DFT results

## InGaZnO₄ in the amorphous phase, O vacancy (charge +1; the missing O was bonded to 2 Ga and 1 Zn; nearest metals Ga at 1.7 Å, Zn at 1.9 Å, In at 2.8 Å, Ga at 2.8 Å and In at 3.4 Å)
r2SCAN results
remark: not checked against measurements; a learned potential made the glass; this form is never the stable one in HSE06
overall ESR hyperfine broadening from In, Ga and H nuclei (standard deviation σ): 59.9 mT
standard deviation of the full EPR spectrum due to In, Ga and H hyperfine splittings excluding the largest-contributing nucleus: 18.6 mT
participation ratio P of the spin distribution (~170-atom cell, whole cell = 1): 0.045

## amorphous oxide of In and Ga in the atomic ratio 1:1, O vacancy (charge +1; the missing O was bonded to 2 In and 1 Ga; nearest metals In at 2.0 Å, Ga at 3.1 Å, In at 3.1 Å, Ga at 3.2 Å and Ga at 3.2 Å)
LAK on r2SCAN geometries results
remark: not checked against measurements; a learned potential made the glass; this form is never the stable one in HSE06
overall ESR hyperfine broadening from In, Ga and H nuclei (standard deviation σ): 806.5 mT
standard deviation of the full EPR spectrum due to In, Ga and H hyperfine splittings excluding the largest-contributing nucleus: 14.7 mT
participation ratio P of the spin distribution (~180-atom cell, whole cell = 1): 0.019

## amorphous In-Ga-Zn oxide (In:Ga:Zn = 3:1:2), O vacancy (charge +1; the missing O was bonded to 1 In, 2 Ga and 1 Zn; nearest metals In at 1.8 Å, Ga at 2.1 Å, Zn at 2.1 Å, Ga at 2.2 Å and In at 3.8 Å)
r2SCAN results
remark: not checked against measurements; a learned potential made the glass; it may ionize in a larger cell; this form is never the stable one in HSE06
overall ESR hyperfine broadening from In, Ga and H nuclei (standard deviation σ): 531.3 mT
standard deviation of the full EPR spectrum due to In, Ga and H hyperfine splittings excluding the largest-contributing nucleus: 32.8 mT
participation ratio P of the spin distribution (~170-atom cell, whole cell = 1): 0.045

## amorphous mixed oxide of indium, gallium and zinc in the atomic proportions 4:2:3, O vacancy (charge +1; the missing O was bonded to 1 In, 1 Ga and 1 Zn; nearest metals Ga at 1.7 Å, In at 2.3 Å, Zn at 2.4 Å, In at 2.9 Å and Zn at 3.2 Å)
LAK on r2SCAN geometries results
remark: not checked against measurements; a learned potential made the glass; it may ionize in a larger cell; this form is never the stable one in HSE06
overall ESR hyperfine broadening from In, Ga and H nuclei (standard deviation σ): 74.4 mT
standard deviation of the full EPR spectrum due to In, Ga and H hyperfine splittings excluding the largest-contributing nucleus: 23.2 mT
participation ratio P of the spin distribution (~170-atom cell, whole cell = 1): 0.045

## amorphous Ga-Zn oxide (Ga:Zn = 1:1), O vacancy (charge +1; the missing O was bonded to 2 Ga and 1 Zn; nearest metals Ga at 1.5 Å, Ga at 2.0 Å, Zn at 2.1 Å, Ga at 3.3 Å and Ga at 3.4 Å)
HSE06 on r2SCAN geometries results
remark: not checked against measurements; a learned potential made the glass; this form is never the stable one in HSE06
overall ESR hyperfine broadening from In, Ga and H nuclei (standard deviation σ): 58.5 mT
standard deviation of the full EPR spectrum due to In, Ga and H hyperfine splittings excluding the largest-contributing nucleus: 2.1 mT
participation ratio P of the spin distribution (~160-atom cell, whole cell = 1): 0.040

## amorphous mixed oxide of indium, gallium and zinc in the atomic proportions 1:4:1, O vacancy (charge +1; the missing O was bonded to 2 Ga; nearest metals Ga at 1.9 Å, Ga at 2.4 Å, Zn at 2.7 Å, Ga at 2.9 Å and Zn at 3.0 Å)
LAK on r2SCAN geometries results
remark: not checked against measurements; a learned potential made the glass; this form is never the stable one in HSE06
overall ESR hyperfine broadening from In, Ga and H nuclei (standard deviation σ): 101.9 mT
standard deviation of the full EPR spectrum due to In, Ga and H hyperfine splittings excluding the largest-contributing nucleus: 14.1 mT
participation ratio P of the spin distribution (~170-atom cell, whole cell = 1): 0.032

## amorphous Ga-Zn oxide (Ga:Zn = 1:2), O vacancy holding one H (charge 0; as H on metal; the missing O was bonded to 3 Ga; nearest metals Ga at 1.7 Å, Ga at 1.9 Å, Ga at 2.1 Å, Zn at 2.6 Å and Zn at 3.4 Å)
HSE06 on r2SCAN geometries results
remark: not checked against measurements; a learned potential made the glass; it may ionize in a larger cell; this form is never the stable one in HSE06
overall ESR hyperfine broadening from In, Ga and H nuclei (standard deviation σ): 89.1 mT
standard deviation of the full EPR spectrum due to In, Ga and H hyperfine splittings excluding the largest-contributing nucleus: 8.6 mT
participation ratio P of the spin distribution (~160-atom cell, whole cell = 1): 0.036

## amorphous mixed oxide of indium, gallium and zinc in the atomic proportions 1:3:2, O vacancy holding one H (charge 0; as H on metal; the missing O was bonded to 2 Ga and 1 Zn; nearest metals Ga at 1.9 Å, Zn at 1.9 Å, Ga at 2.5 Å, Ga at 3.2 Å and In at 3.4 Å)
r2SCAN results
remark: not checked against measurements; a learned potential made the glass; this form is never the stable one in HSE06
overall ESR hyperfine broadening from In, Ga and H nuclei (standard deviation σ): 211.3 mT
standard deviation of the full EPR spectrum due to In, Ga and H hyperfine splittings excluding the largest-contributing nucleus: 43.1 mT
participation ratio P of the spin distribution (~170-atom cell, whole cell = 1): 0.051

## amorphous In-Ga-Zn oxide (In:Ga:Zn = 2:1:3), O vacancy holding one H (charge 0; as H on metal; the missing O was bonded to 2 In, 1 Ga and 1 Zn; nearest metals Zn at 2.1 Å, In at 2.2 Å, In at 2.2 Å, Ga at 2.2 Å and Zn at 3.4 Å)
HSE06 on r2SCAN geometries results
remark: not checked against measurements; a learned potential made the glass; this form is never the stable one in HSE06
overall ESR hyperfine broadening from In, Ga and H nuclei (standard deviation σ): 151.3 mT
standard deviation of the full EPR spectrum due to In, Ga and H hyperfine splittings excluding the largest-contributing nucleus: 40.2 mT
participation ratio P of the spin distribution (~160-atom cell, whole cell = 1): 0.051

## amorphous In-Ga-Zn oxide (In:Ga:Zn = 1:1:2), O vacancy (charge +1; the missing O was bonded to 1 In, 1 Ga and 2 Zn; nearest metals In at 1.8 Å, Zn at 2.4 Å, Zn at 2.4 Å, Ga at 2.7 Å and Zn at 3.4 Å)
LAK on r2SCAN geometries results
remark: not checked against measurements; a learned potential made the glass; this form is never the stable one in HSE06
overall ESR hyperfine broadening from In, Ga and H nuclei (standard deviation σ): 483.5 mT
standard deviation of the full EPR spectrum due to In, Ga and H hyperfine splittings excluding the largest-contributing nucleus: 3.0 mT
participation ratio P of the spin distribution (~160-atom cell, whole cell = 1): 0.035

## amorphous mixed oxide of indium, gallium and zinc in the atomic proportions 1:3:6, O vacancy (charge +1; the missing O was bonded to 1 Ga and 2 Zn; nearest metals Zn at 1.7 Å, Ga at 1.7 Å, Zn at 2.3 Å, Zn at 2.6 Å and Ga at 3.3 Å)
LAK on r2SCAN geometries results
remark: not checked against measurements; a learned potential made the glass; this form is never the stable one in HSE06
overall ESR hyperfine broadening from In, Ga and H nuclei (standard deviation σ): 61.3 mT
standard deviation of the full EPR spectrum due to In, Ga and H hyperfine splittings excluding the largest-contributing nucleus: 3.4 mT
participation ratio P of the spin distribution (~150-atom cell, whole cell = 1): 0.051

## Ga₂O₃ in the amorphous phase, interstitial H (charge 0; as H on metal; nearest metals Ga at 1.8 Å, Ga at 2.2 Å, Ga at 2.6 Å, Ga at 2.8 Å and Ga at 3.4 Å)
HSE06 on r2SCAN geometries results
remark: not checked against measurements; a learned potential made the glass; this form is never the stable one in HSE06
overall ESR hyperfine broadening from In, Ga and H nuclei (standard deviation σ): 19.3 mT
standard deviation of the full EPR spectrum due to In, Ga and H hyperfine splittings excluding the largest-contributing nucleus: 9.9 mT
participation ratio P of the spin distribution (~180-atom cell, whole cell = 1): 0.018

## amorphous mixed oxide of indium, gallium and zinc in the atomic proportions 1:1:4, O vacancy (charge +1; the missing O was bonded to 1 In and 2 Zn; nearest metals Zn at 1.6 Å, Zn at 1.7 Å, Zn at 2.7 Å, In at 3.0 Å and In at 3.1 Å)
HSE06 on r2SCAN geometries results
remark: not checked against measurements; a learned potential made the glass; it may ionize in a larger cell; this form is never the stable one in HSE06
overall ESR hyperfine broadening from In, Ga and H nuclei (standard deviation σ): 7.7 mT
standard deviation of the full EPR spectrum due to In, Ga and H hyperfine splittings excluding the largest-contributing nucleus: 5.7 mT
participation ratio P of the spin distribution (~160-atom cell, whole cell = 1): 0.046